rev-vdW-DF2 run on IrF4 adsorbed on the Ir(100) surface (remark: this method missed its lab check) finished: ΔE_ads (negative for stable adsorption) = -3.02 eV, formation energy w.r.t. Ir(s) + HF(g) + H2(g) = 1.77 eV
r2SCAN on r2SCAN+rVV10 geometries run on Si0.5Ge0.5(100) with all dimers as OH–Si–Ge–H, alternating in orientation along the row, reacted Cl2 (split into Cl (on Ge) and Cl (on Si)), θ = 0.82 nm⁻² (remark: one random arrangement of the alloy; other products may be lower) finished: vacuum-level shift upon adsorption (vs. the adsorbate-free surface) = 0.46 eV
r²SCAN run on tetragonal HfSiO4 in I4_1/amd, boron–vacancy complex (B_Si–V_O), charge 0, Cs symmetry, local vibrational mode: the 2nd highest of 2 (remark: its lab check passed, but had no case like this; may lie within the host's longitudinal optical band) finished: Δω_harm (¹¹B→¹⁰B at defect B) = 30.3 cm^-1
ωB97M-V/SMD//B3LYP-D4 run on aqueous cleavage of the Si-O bond of Si(OH)2-O in the ring Si(OH)2O(SiH2O) (a cluster model of strained SiO2) by two HF, 3 extra explicit H2O, [preassociated etchant] = 1 M, associative alternative to the lowest-energy path found (remark: this method missed its lab check) finished: overall free-energy barrier ΔG‡ (25 °C, largest climb from the reactants or any earlier minimum) = 38.4 kJ mol⁻¹
r2SCAN + T-matrix and Boltzmann transport run on ZnTe in F-43m, Si on Te's site, charge -2, no free-carrier scattering, 1e20 defects/cm³ (remark: this method missed its lab check on dopants that give free carriers; the defect's scattering is probably a little low; the change in the bonds probably reaches beyond the atoms calculated) finished: average rate of phonon scattering by defects at 0.5 THz from bond-stiffness changes alone = 0.020 ns⁻¹, average rate of phonon scattering by defects at 1 THz from bond-stiffness changes alone = 1.1 ns⁻¹, average rate of phonon scattering by defects at 1.5 THz from bond-stiffness changes alone = 34 ns⁻¹, average rate of phonon scattering by defects at 2 THz from bond-stiffness changes alone = 24 ns⁻¹
r²SCAN run on a-GaZnO (Ga:Zn = 1:2), 13 O atoms (those within 4 Å of the defect) at an O vacancy holding one H (charge -1; as H on metal; the missing O was bonded to 1 Ga and 3 Zn; nearest metals Zn at 1.8 Å, Zn at 1.9 Å, Zn at 1.9 Å, Ga at 2.3 Å and Zn at 3.2 Å) (remark: not checked against measurements; a learned potential made the glass; metals trap two of the electrons, and in HSE06 such forms are almost never as stable as charge +1; without the cell's charged background, about 0.2 eV higher per unit of positive charge) finished: average defect-induced change in the initial-state O 1s binding energy of the same atoms = -0.17 eV
r²SCAN run on amorphous Ga2O3, O atom (bonded to 3 Ga; 3.63 Å from the defect) at an O vacancy holding two H (charge 0; as two H on metals; the missing O was bonded to 3 Ga; nearest metals Ga at 1.9 Å, Ga at 2.2 Å, Ga at 2.6 Å, Ga at 2.7 Å and Ga at 2.9 Å) (remark: not checked against measurements; a learned potential made the glass; with the core hole its sign may differ) finished: initial-state contribution to the O 1s binding energy shift from the average over O atoms in the defect-free film = -0.07 eV, initial-state ΔBE(O 1s) vs. the same atom without the defect = -0.04 eV
HSE run on interstitial H near the interface of amorphous Al2O3 on bixbyite In2O3(001), 4.9 Å into the amorphous Al2O3 from interface 2, bonded to 1 O at charge +1, bonded to 2 Al at charge -1 (remark: one site in one model; its depth differs with its charge) finished: H–Al bond length, the shortest bond of the H atom, in charge state -1 = 1.749 Å, IAO partial charge on H (charge state -1) = -0.26 e
HSE06 on r2SCAN+rVV10 geometries run on rock salt ZnO with Mn on 8.33% of the cation sites, stress-free, one quasi-random Zn44Mn4O48 cell (remark: the same calculation in r2SCAN+rVV10 missed its lab check; a structure has almost no gap, so the k-mesh may be too coarse) finished: relative energy (wurtzite phase = 0) = 242.8 meV per formula unit
DD-RSH-CAM run on zinc-blende ZnS, carbon substitutional on zinc finished: minimum C–S interatomic distance in charge state +2 = 1.72 Å, displacement of C from the lattice site in charge state +2 = 0.65 Å, minimum C–S interatomic distance in charge state +1 = 1.78 Å, displacement of C from the lattice site in charge state +1 = 0.60 Å, minimum C–S interatomic distance in charge state -1 = 1.73 Å, displacement of C from the lattice site in charge state -1 = 1.65 Å
HSE06 on r2SCAN geometries run on a-InZnO (In:Zn = 1:1), In atom (bonded to 4 O; to 5 O without the defect; 2.65 Å from the defect) at an O vacancy (charge 0; the missing O was bonded to 3 In; nearest metals In at 2.0 Å, In at 2.3 Å, In at 2.6 Å, Zn at 3.2 Å and Zn at 3.3 Å) (remark: such values missed their lab check, which had only other elements; a learned potential made the glass; it may ionize in a larger cell) finished: indium-115 quadrupolar coupling C_Q = -125 MHz
PBEsol ΔSCF on r2SCAN geometries run on ordered Hf0.5Zr0.5O2 in Pc, carbon–yttrium complex (C_O–Y_Hf), polar orthorhombic phase, Hf and Zr in alternate (001) planes, charge +1, on the O site with 2 Zr at 2.04 to 2.16 Å and 1 Hf at 2.13 Å, atom: Zr with 6 O at 2.03 to 2.28 Å and 1 C at 2.12 Å, 2.1 Å from the defect (remark: such values missed their lab check, which had only other elements) finished: Zr 3d binding energy shift with respect to the pristine bulk = -0.90 eV
harmonic transition-state theory on optB88-vdW//rev-vdW-DF2 run on reaction Ru(Me-amd)2(CO)2* → Ru(CH3NC(CH3)NCH2)(Me-amd)(CO)2* + H* on Ru(0001) precovered with 13.2 Al per nm², 1.59 nm² cell, Me-amd: N,N'-dimethylacetamidinate (remark: the same calculation in rev-vdW-DF2 missed its lab check on clean surfaces' barriers; the barrier may be too high, as the path starts above the reactants' lowest state; the surface itself rearranges; the layer rearranges into a higher form than its reference, and a lower one may exist; the search may have missed a lower arrangement of the layer; may be too fast, as any rise to the separated fragments isn't counted) finished: log10 kf(200 °C) in s⁻¹ = -8.8, log10 kf(300 °C) in s⁻¹ = -5.2, log10 kf(400 °C) in s⁻¹ = -2.5, base-10 logarithm of the reactive sticking coefficient at 300 °C = -9.8
HSE06 on r2SCAN geometries run on amorphous In-Ga-Zn oxide (In:Ga:Zn = 1:2:1), O atom (bonded to 2 In and 1 Ga; 3.29 Å from the defect) at interstitial H (charge -1; as H on metal; nearest metals Ga at 1.7 Å, In at 2.1 Å, Zn at 3.5 Å, Ga at 3.6 Å and Ga at 3.8 Å) (remark: such values missed their lab check; a learned potential made the glass; usually not the lowest form at this charge; includes a lasting rearrangement of the glass) finished: ¹⁷O QCC (C_Q) = 5.31 MHz
harmonic transition-state theory on r2SCAN+rVV10//rev-vdW-DF2 run on the reaction ZrCpCl3* + H* → ZrCpCl2* + HCl* on Al-terminated D023-ZrAl3(110) (remark: the same calculation in rev-vdW-DF2 missed its lab check on barriers; the path's real top is probably higher; only an estimate, as no saddle converged) finished: log10 of the site-normalized forward rate constant in s⁻¹ at unit coverages, 200 °C = -3.4, log10 of the site-normalized forward rate constant in s⁻¹ at unit coverages, 300 °C = -0.4, log10 of the site-normalized forward rate constant in s⁻¹ at unit coverages, 400 °C = 1.6, base-10 logarithm of the per-site reverse rate constant in s⁻¹ at 300 °C and unit coverages = 10.6
r2SCAN with HSE06 band edges run on cubic Sc2O3 in Ia-3, tungsten substitutional on scandium, 8a site, 6-fold coordinated by O, average neighbour distance 2.12 Å, at the chemical potentials giving the lowest formation energy, μ_W = 0 eV and μ_Sc = -4.76 eV referenced to the elements (remark: not checked against measurements) finished: formation energy in the -2 charge state with the Fermi level at the valence band maximum = 12.49 eV
HSE run on wurtzite GaN in P63mc, Ag on Ga's site, charge -1, spin 1/2, about C3v symmetry, nucleus: Ga with 4 N at 1.95 to 1.96 Å, 7.3 Å from the atom with the most spin finished: e²qQ/h for ⁶⁹Ga = -0.51 MHz, integrated spin magnetization in the atom's Voronoi volume = 0.002 electrons, l = 0 projected spin population in the atom's PAW sphere = 0.001 electrons, l = 1 component of the spin population in the atom's PAW sphere = 0.001 electrons
DD-r2SCAN run on C in Fd-3m, Tc on C's site, net spin 2 μB at charge +1 and 1 μB at charge 0 (remark: such values missed their lab check) finished: vertical emission energy for recombination of a conduction band electron with the defect in charge state +1 = 4.12 eV, vertical absorption energy for exciting an electron from the defect at charge 0 to the conduction band = 4.20 eV, vertical luminescence energy for valence-band hole capture, initial defect charge 0 = 1.38 eV, vertical optical ionization energy, hole to the valence band, initial charge state +1 = 1.46 eV
LDA run on antipolar orthorhombic (Pbca) HfO2 doped with 6.25 cat.% Sc, charge-compensated by oxygen vacancies on 1.56% of the O sites, epitaxially strained to the (001) plane of the polar phase at +1% biaxial strain, in its own lowest-energy orientation, single Hf30Sc2O63 SQS (remark: not checked against measurements) finished: ΔE relative to the polar Pca2_1 film = -19.7 meV per formula unit
r2SCAN ΔSCF on r2SCAN+rVV10 geometries run on hydroxylated m-ZrO2(-111) slab with 4.5 bridge-bonded OH per nm² of surface, surface O atom (bonded to Zr, and to Zr of the adsorbate; 0.6 Å above the adsorbate-free surface's top heavy atom) beside the adsorbed product of the step O-H* + O-Zr(NMe2)3* → (O)2Zr(NMe2)2* + HNMe2 (earlier: Zr(NMe2)4 binds at O-H and loses NMe2 as HNMe2), θ = 0.75 nm⁻² (remark: its lab check passed, but had no case like this; the product may have lower forms) finished: O 1s BE (vs. E_vac of the adsorbate-free surface, one-point calibration to experiment) = 533.62 eV, O 1s chemical shift referenced to the substrate's own O 1s line = -1.04 eV, O 1s CLS in the initial-state approximation, relative to the substrate peak = -1.03 eV, ΔBE_final(O 1s) vs. substrate peak = -0.01 eV
harmonic transition-state theory on r2SCAN+rVV10//rev-vdW-DF2 run on elementary step AlH(CH3)2* ⟶ AlH(CH3)* + CH3* on Al3Ta(110) (Al termination) precovered with 3.6 N(CH3)2/nm², A = 1.4 nm² (remark: the same calculation in rev-vdW-DF2 missed its lab check on clean surfaces' barriers; an adsorbed state may be short-lived; the layer rearranges into a higher form than its reference, and a lower one may exist; only an estimate, as no saddle converged) finished: base-10 logarithm of the per-site reverse rate constant in s⁻¹ at 300 °C and unit coverages = 6.3
r2SCAN ΔSCF run on amorphous In-Ga-Zn oxide (In:Ga:Zn = 5:1:6), nearest metal to an H on metal at an O vacancy holding one H (charge -1; with two electrons trapped on metals) (remark: not checked against measurements; a learned potential made the glass; most sites may ionize in a larger cell; some sites include a lasting rearrangement of the glass; most sites are probably less stable than at charge +1) finished: 1σ spread of the In 3d core-level binding-energy shift over 8 sites where that atom is In = 0.23 eV
ωB97M-V//ωB97X-D3(BJ) run on gas-phase dissociative electron attachment e⁻ + Co(CO)(NO)(py) → Co(NO)(py)⁻ (rearranged) + CO, py: pyridine (remark: not checked against measurements; spin-contaminated) finished: thermodynamic threshold energy at 0 K = 0.45 eV
r2SCAN+rVV10 on rev-vdW-DF2 geometries run on bare rutile TiO2(110), ordered monolayer of the carboxylic acid C13H10O2 (R-COOH → RCOO* + H*, R = biphenyl-4-yl, H* on a surface anion), 5.23 molecules per nm², 2 per cell (remark: this kind of calculation missed its lab check; sensitive to the slab's thickness; such changes were mostly too negative; not every molecule is bonded to the surface; protons moved, so the layer isn't quite the equation's product) finished: coating-induced vacuum level shift without band bending = -2.55 eV
HSE run on an O dangling bond (backed by one Ge) with added H near the interface of GeO2 on Ge(111), 5.3 Å into the amorphous GeO2 from interface 2 (remark: one site in one model; a lower structure may be missing; not checked against measurements) finished: H binding energy at fixed charge state q = 0 (free-atom reference, positive = bound) = 5.41 eV, H binding energy with respect to the isolated atom, Fermi energy at the valence-band edge of Ge (positive if binding is favourable) = 4.80 eV, binding energy Eb with respect to a free H atom (EF at Ge mid-gap, Eb > 0 if bound) = 4.47 eV, E_bind (isolated H atom reference, EF = E_CBM(Ge), > 0 if bound) = 4.14 eV
HSE06 ΔSCF on r2SCAN+rVV10 geometries run on α-cristobalite SiO2(101) with 4.9 single silanols per nm², C atom (in C2H5Cl2HfO2; bonded to 2 H, O and C; one of 2 alike) of the adsorbed product of the step O-HfCl3* + glycol → O-HfCl2(OCH2CH2OH)* + HCl (earlier: HfCl4 binds at O-H and loses Cl as HCl), coverage 0.61 per nm² (remark: not checked against measurements; the product may have lower forms) finished: core-level C 1s binding-energy shift (relative to C bonded to 2 H, O and C in gaseous glycol, a mean over 2 such atoms) = 0.16 eV
B3LYP-D4/C-PCM run on the third transition state in the aqueous cleavage of the Si-O bond of Si(OSiH3)(OH)2-OH (a cluster model of SiO2) by two HF, 3 further explicit waters, etchant at 1 mol/L, its parts already together, associative path; at this point: Si-O breaks and H transfer finished: Si–O(leaving group) distance = 2.283 Å, absolute value of the imaginary frequency = 157 cm^-1
RPBE run on a single Ag adatom on Ag(111) under 1.5% of biaxial tension (remark: the same calculation in r2SCAN+rVV10 missed its lab check on metal adatoms) finished: adsorption energy relative to the free atom (negative = bound) = -1.559 eV
r²SCAN run on additional Br atom in a-Ru50Ta50, in one cell, at the most stable site, with nearby atoms Ru 2.43, Ru 2.56, Ta 2.57, Ru 2.58, Ta 2.72, Ta 2.73 Å away (remark: a learned potential made the glass) finished: partial charge on bromine from Bader analysis = -0.61 e, rough estimate of the partial volume of bromine = 19.8 Å^3, maximum atomic displacement in the host (occurring for Ru) = 1.42 Å
r2SCAN+rVV10 run on HNMe2 adsorbed on bare TiC(100), coverage 0.82 per nm², intact finished: net atoms-in-molecules (Bader) charge on the adsorbate = 0.01 e, adsorption-induced work function change = -0.67 eV
B2GP-PLYP-D3(BJ)//ωB97X-D3(BJ) run on the gas-phase dissociative ionization e⁻ + MgCp(SiH3) → Mg(SiH3) + Cp⁺ + 2 e⁻ (remark: not checked against measurements) finished: thermodynamic threshold energy at 0 K = 11.84 eV
LDA run on wurtzite Al0.75Sc0.25N with O on 6.25% of the anion sites and compensating vacancies on 2.08% of the cation sites, (0001) film at -2% biaxial strain, one quasi-random Al35Sc12N45O3 cell, uniform polarization reversal through the layered hexagonal structure finished: switched charge density along c divided by two (Ps) = 124.5 μC cm⁻²